| Compound | Space group | System | Theory | Remark | Result |
|---|---|---|---|---|---|
| α-cristobalite SiO2(101) with 4.9 single silanols per nm² | - | band of the symmetric C-H stretch of CH3 bonded to O (one mode per cell) at the reacting site after the step O-H* + Hf(MeCp)2Me(OMe) → O-Hf(MeCp)Me(OMe)* + MeCpH, 1.6 nm² cell | rev-vdW-DF2 | not checked against measurements; the product may have lower forms | infrared intensity (per cell, field normal to the surface) 3.8 km/mol |
| alpha-Al2O3 | R-3c | W on Al's site, net spin 3 μB at charge 0 and 2 μB at charge -1 | HISS | a lower electronic state was found; a lower state was found; such values missed their lab check | vertical emission energy if radiative (electron capture at charge 0) 0.31 eV; vertical photoionization energy (electron release from charge -1) 2.95 eV; vertical emission energy if radiative (hole capture at charge -1) 6.49 eV; vertical photoionization energy (hole release from charge 0) 9.14 eV |
| acetic acid adsorbed on hydroxylated monoclinic ZrO2(-111), with 2.3 terminal OH, 2.3 bridging OH and 2.3 H2O per nm² | - | coverage 0.75 per nm², reacted: split into C2H3O2 (on Zr) and H (on O), 1 O-H bond opened | r2SCAN+rVV10 | not checked against measurements; other products may be lower | reactive adsorption energy from the gas (negative if exothermic) -1.79 eV |
| amorphous InGaZnO_x (In/Ga/Zn molar ratio 2/3/1) | - | O atom (bonded to 1 In and 2 Ga; to 1 In and 3 Ga without the defect; 2.76 Å from the defect) at interstitial H (charge +1; as a hydroxyl; nearest metals Ga at 2.3 Å, Ga at 2.5 Å, Ga at 2.5 Å, Ga at 2.9 Å and Zn at 3.0 Å) | LAK on r2SCAN geometries | such values missed their lab check; a learned potential made the glass; includes a lasting rearrangement of the glass | quadrupole coupling C_Q of ¹⁷O 5.74 MHz |
| B out-diffusion at the ferromagnetic Ni(111) surface | - | 2.1 B atoms/nm², from the most stable subsurface site within 2.15 Å of the surface to the most stable surface site | BEEF-vdW on rescaled rev-vdW-DF2 geometries | not checked against measurements | overall barrier (without zero-point energy) 1.48 eV |
| amorphous ternary oxide containing indium and gallium in a mole ratio of 2 to 1 | - | In atom (bonded to 6 O at 2.12 to 2.36 Å) (the higher in coupling of 2 such), defect-free, melt-quenched sample 3 | r2SCAN with semicore states | such values missed their lab check, which had only other elements; a learned potential made the glass | quadrupole coupling C_Q of ¹¹⁵In 206 MHz |
| elementary step AlH(CH<sub>3</sub>)<sub>2</sub>* → Al(CH<sub>3</sub>)<sub>2</sub>* + H* on Al<sub>3</sub>Ta(110) (Al termination) with N(CH<sub>3</sub>)<sub>2</sub> pre-adsorbed at 3.6 per nm² | - | surface cell area 1.4 nm² | RPBE//rev-vdW-DF2 | the layer rearranges into a higher form than its reference, and a lower one may exist | reverse activation barrier from the separately adsorbed products 0.82 eV |
| the reaction (CH3)2NNH2* → CH3N(CH2)NH2* + H* on Mo(110) precovered with 4.5 N(CH3)2 per nm² | - | 1.12 nm² cell | RPBE//rev-vdW-DF2 | the layer rearranges into a higher form than its reference, and a lower one may exist; the barrier may be too high, as the path starts above the reactants' lowest state; the reactant is unbound in this method, so this means little | activation barrier from the adsorbed reactant 1.25 eV |
| uncovered AlN(10-10) | - | band of the antisymmetric Al-N stretch of N bonded to three Al and Hf (the 3rd highest in wavenumber of 3 such; one mode per cell) at the reacting site after the step Hf(NMe2)4 → Hf(NMe2)3* + NMe2*, cell area 0.9 nm² | DFT-PBEsol | not checked against measurements; the product may have lower forms; rough, from few k-points | infrared intensity (per cell, summed over both in-plane directions) 860 km/mol |
| a shorted capacitor of tetragonal (P4mm) PbZr0.5Ti0.5O3 (001) between Ir(001) electrodes | - | 16 cation planes thick, ending in (Zr,Ti)O2 below and PbO above, ordered alloy, fcc Ir strained to fit the film, abrupt single-domain model, polarized away from the top interface, planes counted from the interface that the polarization points away from | r2SCAN+rVV10 | not checked against measurements | out-of-plane polar cation-anion offset in cation plane 7 0.42 Å; out-of-plane polar cation-anion offset in cation plane 8 0.31 Å; out-of-plane polar cation-anion offset in cation plane 9 0.41 Å; out-of-plane polar cation-anion offset in cation plane 10 0.31 Å; out-of-plane polar cation-anion offset in cation plane 11 0.41 Å; out-of-plane polar cation-anion offset in cation plane 12 0.31 Å |
| the aqueous cleavage of the Si-B bond of SiH2(OH)-BH3⁻ (a cluster model of boron-doped silicon) by water (helped by NH3) | - | 3 further explicit waters, etchant at 1 mol/L, direct path with no adduct | ωB97M-V/C-PCM//B3LYP-D4 | this method missed its lab check; the change with temperature is unreliable | log10 of the Eyring rate per bond in s⁻¹ (80 °C, 1 mol/L of etchant) -10.4 |
| fully strained Al<sub>0.25</sub>Ga<sub>0.75</sub>N on (0001) GaN | - | N atom (bonded to 1 H at 1.01 Å and 3 Ga at 1.95 Å; bonded to the added H; 6.3 Å into the Al0.25Ga0.75N from the interface at the Ga face (0001) of GaN) at interstitial H (charge +1; 5.3 Å into the Al0.25Ga0.75N from the interface at the Ga face (0001) of GaN) in a stack | hybrid DFT (HSE06) | one small model of the interface; the alloy is an ordered stand-in | intrinsic-atomic-orbital (IAO) charge of N (ground state) -0.80 e |
| oxygen interstitial close to the amorphous Al<sub>2</sub>O<sub>3</sub>/amorphous In<sub>3</sub>GaZn<sub>2</sub>O<sub>8</sub> interface | - | 1.4 Å into amorphous Al<sub>2</sub>O<sub>3</sub> from interface 2, bonded to 1 Al + 2 O at charge +2 and to 3 Al + 1 In at charge -2 | DFT (r2SCAN) | one site in one model; the same calculation in HSE06 missed its lab check | effective correlation energy U (charge 0) 1.32 eV |
| zinc-blende ZnS | F-43m | Ge<sub>i</sub> center, in the most stable geometry along its diffusion pathway | DD-r2SCAN | a rival form or path lies close; not checked against measurements | lowest principal value of the elastic dipole (positive if it expands the crystal) (charge 0) 13.6 eV; middle principal value of the elastic dipole (positive if it expands the crystal) (charge 0) 13.6 eV; highest principal value of the elastic dipole (positive if it expands the crystal) (charge 0) 20.5 eV |
| SH/H-terminated Ge(100)-(2×1), one SH and one H per dimer, with the SH groups all on one side of the row | - | etch step (*Ge)2(*GeH)Ge(SH) + HF(g) → (*Ge)2GeF(SH) + *GeH2 (HF breaking the Ge-Ge dimer bond), initial-state site: d(Ge–S) = 2.26 Å, d(Ge–Ge) = 2.45, 2.46, 2.50 Å, cell area 1.28 nm² | transition-state theory on HSE06-D3(BJ)//r2SCAN+rVV10 with a ωB97M-V cluster correction | r2SCAN+rVV10 missed its lab check on barriers | log10 of the rate of crossing the barrier in s⁻¹ (from the gas at 1 Torr, per free site, 25 °C) -17.8; log10 of the rate of crossing the barrier in s⁻¹ (from the gas at 1 Torr, per free site, 250 °C) -8.8; log10 of the rate of crossing the barrier in s⁻¹ (from the gas at 1 Torr, per free site, 600 °C) -3.9; log10 of the rate constant of crossing the barrier in s⁻¹ (from the adsorbed state, 25 °C) -14.2; log10 of the rate constant of crossing the barrier in s⁻¹ (from the adsorbed state, 250 °C) -2.6; log10 of the rate constant of crossing the barrier in s⁻¹ (from the adsorbed state, 600 °C) 3.6 |
| interstitial F at the coincidence interface of IrAl(110) with O-terminated α-quartz SiO2(0001) | - | most stable interstitial site, one solute atom per 1.27 nm², matched at 10:6 surface cells, rotated by 0°, SiO2 strained by 1.4% and -0.6% | DFT (r2SCAN) | not checked against measurements; an idealized interface, with no sites tried inside the SiO2; the partner has distorted; the host has moments that may be an artifact | segregation energy from an interstitial site in bulk IrAl (negative if bound) -5.69 eV |
| clean Si(001)-2×1 | - | band of the Si-Si stretch of SiH2 bonded to C and Si (mixed with the motion of the slab's own bonds; one mode per cell) at the reacting site after the step SiH3CH3(g) → SiH2CH3* + H* (at the two atoms of one dimer (bare Si and bare Si)), 2.4 nm² cell | rev-vdW-DF2 | not checked against measurements; the product may have lower forms | infrared intensity (per cell, field normal to the surface) 0.6 km/mol |
| RuO<sub>2</sub> (ruthenia) | P4<sub>2</sub>/mnm | sulfur trapped by the ruthenium vacancy, sulfur with 3 O in its first coordination shell | DFT (r2SCAN) | not checked against measurements; run without spin, though r2SCAN would give the crystal moments | binding energy of interstitial S to the vacancy (positive if they attract, without zero-point energy) 4.54 eV; binding energy of interstitial S to the vacancy (positive if they attract, with zero-point energy) 4.57 eV |
| gaseous Hf(MeCp)(CH3)2(NH2) | - | - | ωB97X-D3(BJ) | - | dipole moment 1.38 D |
| reaction Ni(iPr-amd)2* → Ni(CH3CH(CH3)NC(CH3)NC(CH3)CH3)(iPr-amd)* + H* on Al/Ni-terminated NiAl(110) precovered with 0.6 iPr-amd per nm² | - | 1.64 nm² cell, iPr-amd: N,N'-diisopropylacetamidinate | RPBE//rev-vdW-DF2 | the clean surface was searched harder than the layer; it binds differently on the clean surface | energy of the transition state less that on the clean surface, both relative to the gas 1.37 eV |
| Bi<sub>3</sub>SbTe<sub>6</sub> | R-3m | Mg<sub>i</sub> center, ordered alloy, at the chemical-potential limit that minimizes the defect formation energy, μ_Mg = -1.83 eV referenced to the element | r2SCAN+rVV10 with HSE06 band edges | a lower state may be missing; not checked against measurements | formation energy with Fermi level at valence band top (charge +2) 0.10 eV; formation energy with Fermi level in mid gap 0.80 eV |
| amorphous In2O3 | - | O atom (bonded to 4 In; 3.87 Å from the defect) at interstitial H (charge -1; as a hydroxyl; nearest metals In at 2.5 Å, In at 2.7 Å, In at 2.8 Å, In at 2.9 Å and In at 2.9 Å) | DFT (r2SCAN) | not checked against measurements; a learned potential made the glass; it may ionize in a larger cell; metals trap two of the electrons, and in HSE06 such forms are almost never as stable as charge +1; includes a lasting rearrangement of the glass; without the cell's charged background, about 0.2 eV higher per unit of positive charge; with the core hole its sign may differ | initial-state O 1s binding-energy shift (relative to its element's mean in the defect-free film) 0.03 eV; initial-state O 1s binding-energy shift (relative to the same atom without the defect) 0.03 eV |
| O vacancy near the a-Al<sub>2</sub>O<sub>3</sub>/SnO(001) interface | - | 6.0 Å into the amorphous Al2O3 from interface 1, total charge 0, reaction: the O vacancy + H2 → 2 H on its cations | HISS | one path at one site in one model; not checked against measurements | energy of the initial state relative to the neutral site alone and H2 in the gas 0.32 eV; energy of the transition state relative to the neutral site alone and H2 in the gas 0.79 eV; energy of the final state relative to the neutral site alone and H2 in the gas -1.40 eV |
| fluorinated monoclinic HfO<sub>2</sub>(-111) surface (18.3 F/nm²) | - | surface F atom (bonded to 2 Hf, and to Zr of the adsorbate; 0.4 Å below the adsorbate-free surface's top heavy atom; F-Hf 2.05 to 2.57 Å, F-adsorbate Zr 2.50 Å) beside intact adsorbed Zr(NMe2)4, at a coverage of 0.76/nm² | HSE06 ΔSCF on r2SCAN+rVV10 geometries | its lab check passed, but had no case like this; the surface is metastable, as it has a lower form; a bond of the surface opens | core-level F 1s binding energy (from the vacuum level of the adsorbate-free surface, calibrated to one measured line) 692.38 eV |
| substitutional Sb on the Zr site in amorphous Zr<sub>41</sub>Si<sub>11</sub>N<sub>48</sub> | - | mean value over the sites sampled | DFT (r2SCAN) | not checked against measurements; a learned potential made the glass; some hops differ from the host atom's; only 2 sites gave a value; sites were chosen for an easy hop of the host's atom | binding energy to a neighbouring Zr vacancy (positive if they attract) -0.63 eV; activation energy of the vacancy hop relative to Zr's own (barrier difference less binding) -1.23 eV |
| β-gallium sesquioxide | - | Br<sub>O</sub> center, charge +2, spin 1/2, on the O site with 3 Ga at a mean 1.91 Å, about C1 symmetry, nucleus: Ga with 6 O at 1.90 to 2.08 Å, 2.08 Å from the atom with the most spin | PBEsol on HSE06 geometries | this charge is never the stable one; the isotropic part lacks core polarization | isotropic ⁶⁹Ga hyperfine coupling a -32.5 MHz; axial ⁶⁹Ga hyperfine coupling b (A∥ = a + 2b) -0.52 MHz |
| amorphous InGaZnO4 | - | Zn atom (neighbours O at 1.94 and 2.01 Å; H at 1.61 Å; nearest metal Ga at 2.76 Å; 1.61 Å from the defect) at an O vacancy with one H 2.2 Å away (charge -1; as H on metal; the missing O was bonded to 1 Ga and 2 Zn; the metals nearest to the vacant site are Zn at 1.6 Å, Ga at 1.7 Å, Zn at 1.7 Å, Zn at 2.7 Å and Zn at 3.3 Å) | HSE06 ΔSCF on r2SCAN geometries | not checked against measurements; a learned potential made the glass; it may ionize in a larger cell; metals trap two of the electrons, and in HSE06 such forms are almost never as stable as charge +1; without the cell's charged background, about 0.2 eV higher per unit of positive charge | core-level Zn 2p binding-energy shift (relative to its element's mean in the defect-free film) -0.08 eV |
| third activated complex of the reaction in which an aqueous OH⁻ ion breaks the silicon–nitrogen bond of the SiCN model compound Si(OH)<sub>3</sub>-N(CH<sub>3</sub>)SiH<sub>3</sub> | - | 3 further explicit waters, etchant at 1 mol/L, associative path; at this point: Si-N breaks | ωB97M-V/SMD//B3LYP-D4 | - | Si-N Wiberg bond order (bond to the leaving group) 0.21; intrinsic atomic orbital charge on the central Si 1.86 e; intrinsic atomic orbital charge on the leaving N -0.81 e |
| W (wolfram) | Pm-3n | A15, tension ∥ [100], all other σ<sub>ij</sub> = 0 | DFT (r2SCAN) | past the first instability in r2SCAN | distance between the W-W neighbours that the load stretches most (at 15% tensile strain) 2.904 Å; distance between the W-W neighbours that the load stretches most (at 17.5% tensile strain) 2.967 Å; distance between the W-W neighbours that the load stretches most (at 20% tensile strain) 3.030 Å; distance between the W-W neighbours that the load stretches most (at 22.5% tensile strain) 3.094 Å; distance between the W-W neighbours that the load stretches most (at 25% tensile strain) 3.157 Å; distance between the W-W neighbours that the load stretches most (at 27.5% tensile strain) 3.220 Å |
| gas-phase dissociative ionization e⁻ + WHEt5 → WHEt4 + C2H5⁺ + 2 e⁻ | - | - | PBE0-D3(BJ)//ωB97X-D3(BJ) | not checked against measurements | thermochemical threshold energy at 0 K 9.62 eV |
| 4-atom Ag cluster on the β-Si<sub>3</sub>N<sub>4</sub>(10-10) surface with NH<sub>2</sub> and NH groups at 4.5 and 4.5 per nm², respectively | - | lowest in energy among the heaped or upright isomers | r2SCAN+rVV10 | - | shortest Ag-Ag distance within the cluster 2.55 Å; shortest distance to a surface N atom 2.31 Å; net Bader charge on the cluster -0.14 e; net Hirshfeld spin moment on the cluster 0.0 μB; adhesion energy against the free cluster frozen in this shape (positive if bound) 3.07 eV |
| acetylacetonate dissociation into CH<sub>3</sub>C(O)CHC(CH<sub>2</sub>)O and H on the Al/Ru-terminated (110) surface of RuAl | - | acac: acetylacetonate | harmonic transition-state theory on rev-vdW-DF2 | this method missed its lab check on barriers | log10 of the forward rate constant in s⁻¹ (200 °C) 8.9; log10 of the forward rate constant in s⁻¹ (300 °C) 9.6; log10 of the forward rate constant in s⁻¹ (400 °C) 10.1; log10 of the backward rate constant in s⁻¹ (300 °C, per site at unit coverages) 7.2 |